HfTaSe4, atomically thin sheet by GGA-PBEsol (remark: doubtful) => mean density of states in a window of roughly ±0.4 eV centred on E_F 0.395 states/eV per atom
Ca3Al2Ge2 (Immm), neutral native germanium interstitial, supercell size: 35 atoms by GGA-PBE => mean density of states in a window of roughly ±0.4 eV centred on E_F 0.336 states/eV per atom
Ga3Al3N5As (Cm), Zn substituting for Ga (site 3 of 3), 16.7% Zn by GGA-PBEsol (remark: doubtful) => mean density of states in a window of roughly ±0.4 eV centred on E_F 0.024 states/eV per atom
TiN, carbon substituting for nitrogen, on 1 of 16 sublattice sites by GGA-PBE => mean density of states in a window of roughly ±0.4 eV centred on E_F 0.425 states/eV per atom
Pt3S2Se4 (P-3m1), iodine substituting for selenium (site 2 of 2), on 1 of 16 sublattice sites by revPBE => mean density of states in a window of roughly ±0.4 eV centred on E_F 0.263 states/eV per atom
WPtS3Te (P3m1), In substituting for W, 1 in 4 by GGA-PBE => mean density of states in a window of roughly ±0.4 eV centred on E_F 0.666 states/eV per atom
HfTiSi2 (Pmn21), zirconium substituting for titanium, with 25% zirconium by GGA-PBEsol => mean density of states in a window of roughly ±0.4 eV centred on E_F 0.335 states/eV per atom
IrCoNiAl3 (P4mm), germanium substituting for aluminum (next to 6 Al, 4 Ir and 4 Ni), with 16.7% germanium by r²SCAN => mean density of states in a window of roughly ±0.4 eV centred on E_F 0.288 states/eV per atom, spin polarization P close to the Fermi level 1.89 %, net spin magnetic moment per cell 1.729 μB, largest on-site spin moment 0.877 μB
FeNiSi (Cmcm) by GGA-PBEsol (remark: not the ground state) => mean density of states in a window of roughly ±0.4 eV centred on E_F 0.826 states/eV per atom, spin polarization P close to the Fermi level -41.12 %, largest on-site spin moment 1.574 μB, enthalpy of mixing ΔH_mix from the I4/mmm end members Fe2Si and Ni2Si 78.54 meV per atom
Zr2Nb3CN4 (Cm), neutral N vacancy (site 3 of 4), 30-atom cell by vdW-DF2 => mean density of states in a window of roughly ±0.4 eV centred on E_F 0.360 states/eV per atom
VTaC2 (R-3m), tungsten substituting for vanadium, with 25% tungsten by rSCAN => mean density of states in a window of roughly ±0.4 eV centred on E_F 0.385 states/eV per atom
TaMoO4 (P-6m2) by GGA-PBE (remark: doubtful) => mean density of states in a window of roughly ±0.4 eV centred on E_F 0.344 states/eV per atom
Fe3Ni2 (P4/mmm) by GGA-PBE => mean density of states in a window of roughly ±0.4 eV centred on E_F 0.819 states/eV per atom, spin polarization P close to the Fermi level -36.48 %, largest on-site spin moment 2.638 μB [experiment: Fe0.6Ni0.4 (alloy, Fm-3m): ordered moment = 2.44 μB (polycrystal, for Fe, 298 K, disordered, neutron scattering)]
Pt3SiGe (Cmcm) by PW91 => mean density of states in a window of roughly ±0.4 eV centred on E_F 0.365 states/eV per atom
WMoAl10 (P312) by r²SCAN => mean density of states in a window of roughly ±0.4 eV centred on E_F 0.175 states/eV per atom
CuRh2S4 (I41/amd), silver substituting for copper, on 1 of 4 sublattice sites by GGA-PBE (remark: doubtful) => mean density of states in a window of roughly ±0.4 eV centred on E_F 0.486 states/eV per atom